Calculated properties

formula, space group, system, theory, d(K–C) to the closest C atom [Å], K–C stretching force constant for the nearest C atom [eV/Å²], K–C distance (2nd to 4th nearest C atoms) [Å], bond-stretching force constant between potassium and each of its 2nd to 4th closest carbon atoms [eV/Å²]
3C-SiC, F-43m, "K on Si's site, charge +1, 2 unpaired electrons", GGA-PBEsol, 2.30, 6.0, 2.34, 5.7